the Ca3Pd4Bi2 (001) surface [#12] (8.9 Å film) was studied in HSEsol+SOC, where its work function Φ equals 2.6 eV.